{"compound": "Hf2N2Te", "space_group": "P63/mmc", "system": "no spin", "method": "r²SCAN", "ρ [g/cc]": 10.43, "E_coh per atom [eV per atom]": 6.55, "N(E_F) [per eV per atom]": 0.071}
{"compound": "Ta3C2S", "space_group": "R3m, #160", "method": "r²SCAN", "ρ [g/cc]": 13.23, "E_hull (compound itself excluded from the hull) [meV atom⁻¹]": 102, "E_coh per atom [eV per atom]": 7.77, "N(E_F) [per eV per atom]": 0.25}
{"compound": "yttrium iron carbide Y11Fe12C18", "space_group": "Pmm2, #25", "method": "r²SCAN", "ρ [g/cc]": 5.90, "E_hull (compound itself excluded from the hull) [meV atom⁻¹]": 204, "E_coh per atom [eV per atom]": 5.93, "N(E_F) [per eV per atom]": 0.16}
{"compound": "vanadium molybdenum oxide V2Mo2O11", "space_group": "P1, #1", "method": "r²SCAN+U", "ρ [g/cc]": 3.89, "E_hull (compound itself excluded from the hull) [meV atom⁻¹]": 43}
{"compound": "KCdCl3", "space_group": "Pnma", "method": "r²SCAN+rVV10", "ρ [g/cc]": 3.32, "E_hull (compound itself excluded from the hull) [meV atom⁻¹]": 17, "E_coh per atom [eV per atom]": 3.02, "experiment": "density 3.33 g/cm³ (E24)"}
{"compound": "Ba2Sr2Bi3SnO12", "space_group": "R3, #146", "method": "r²SCAN+rVV10", "ρ [g/cc]": 7.47, "E_coh per atom [eV per atom]": 4.83, "N(E_F) [per eV per atom]": 0.123}
{"compound": "K2SiS4", "space_group": "P-1, #2", "method": "r²SCAN", "ρ [g/cc]": 1.88, "E_hull (compound itself excluded from the hull) [meV atom⁻¹]": 31, "E_coh per atom [eV per atom]": 3.69}
{"compound": "tin antimonide Sn4Sb3", "space_group": "R-3m, #166", "method": "r²SCAN", "ρ [g/cc]": 6.72, "E_hull (compound itself excluded from the hull) [meV atom⁻¹]": 35, "E_coh per atom [eV per atom]": 2.91, "N(E_F) [per eV per atom]": 0.30}
{"compound": "Ir5Si3", "space_group": "R-3m", "method": "r²SCAN", "ρ [g/cc]": 15.14, "E_hull (compound itself excluded from the hull) [meV atom⁻¹]": 2, "E_coh per atom [eV per atom]": 6.84, "N(E_F) [per eV per atom]": 0.31}
{"compound": "Si17C18", "space_group": "Cm, #8", "method": "r²SCAN", "ρ [g/cc]": 3.23, "E_hull (compound itself excluded from the hull) [meV atom⁻¹]": 46, "E_coh per atom [eV per atom]": 6.43}
{"compound": "SrCuAsF", "space_group": "P4/nmm, #129", "method": "r²SCAN+rVV10", "ρ [g/cc]": 5.71, "E_hull (compound itself excluded from the hull) [meV atom⁻¹]": 12, "E_coh per atom [eV per atom]": 4.48, "N(E_F) [per eV per atom]": 0.35}
{"compound": "intermetallic LiTiPtIn", "space_group": "F-43m, #216", "method": "r²SCAN", "ρ [g/cc]": 9.56, "E_hull (compound itself excluded from the hull) [meV atom⁻¹]": -63, "E_coh per atom [eV per atom]": 4.34}
{"compound": "lanthanum palladium platinum oxide La2PdPtO5", "space_group": "P2/m, #10", "method": "r²SCAN", "ρ [g/cc]": 8.61, "E_hull (compound itself excluded from the hull) [meV atom⁻¹]": -4, "E_coh per atom [eV per atom]": 5.92}
{"compound": "VO", "space_group": "Pmmn", "method": "r²SCAN+U", "ρ [g/cc]": 5.55, "E_hull (compound itself excluded from the hull) [meV atom⁻¹]": -2, "experiment": "VO (Fm-3m): density 5.758 g/cm³"}
{"compound": "HfGeI6", "space_group": "R3", "method": "r²SCAN", "ρ [g/cc]": 5.10, "E_hull (compound itself excluded from the hull) [meV atom⁻¹]": -24, "E_coh per atom [eV per atom]": 3.02}
{"compound": "CdAs2", "space_group": "Pna21", "method": "r²SCAN", "ρ [g/cc]": 5.28, "E_hull (compound itself excluded from the hull) [meV atom⁻¹]": 7, "E_coh per atom [eV per atom]": 2.41, "experiment": "CdAs2 (I4122): density 5.8 g/cm³ (directly measured)"}
{"compound": "TiNb5GeSb", "space_group": "Pmm2", "method": "r²SCAN", "ρ [g/cc]": 8.34, "E_hull (compound itself excluded from the hull) [meV atom⁻¹]": 75, "E_coh per atom [eV per atom]": 5.75, "N(E_F) [per eV per atom]": 1.19}
{"compound": "palladium gold hydride PdAu3H", "space_group": "P4/mmm, #123", "method": "PBEsol", "ρ [g/cc]": 17.04, "E_hull (compound itself excluded from the hull) [meV atom⁻¹]": 29, "N(E_F) [per eV per atom]": 0.24}
{"compound": "copper gallium silicide Cu37Ga9Si6", "space_group": "R3m, #160", "method": "r²SCAN", "ρ [g/cc]": 8.26, "E_hull (compound itself excluded from the hull) [meV atom⁻¹]": 28, "E_coh per atom [eV per atom]": 3.87, "N(E_F) [per eV per atom]": 0.16}
{"compound": "KNb3O6F3", "space_group": "C2, #5", "method": "PBEsol", "ρ [g/cc]": 4.16, "E_hull (compound itself excluded from the hull) [meV atom⁻¹]": 17, "N(E_F) [per eV per atom]": 0.23}
{"compound": "RaIn4Se7", "space_group": "Pc", "method": "r²SCAN", "ρ [g/cc]": 5.41, "E_hull (compound itself excluded from the hull) [meV atom⁻¹]": 23, "E_coh per atom [eV per atom]": 3.39}
{"compound": "beryllium vanadium nitride Be2VN3", "space_group": "Cmc2_1, #36", "method": "r²SCAN", "ρ [g/cc]": 3.55, "E_hull (compound itself excluded from the hull) [meV atom⁻¹]": 44, "E_coh per atom [eV per atom]": 5.53}
{"compound": "copper beryllium gallium telluride CuBe2GaTe4", "space_group": "I-4, #82", "method": "r²SCAN+rVV10", "ρ [g/cc]": 5.58, "E_hull (compound itself excluded from the hull) [meV atom⁻¹]": 13, "E_coh per atom [eV per atom]": 3.48}
{"compound": "Zr7MnCo12CuSn7", "space_group": "F-43m", "method": "PBEsol", "ρ [g/cc]": 8.65, "E_hull (compound itself excluded from the hull) [meV atom⁻¹]": 36, "N(E_F) [per eV per atom]": 0.31}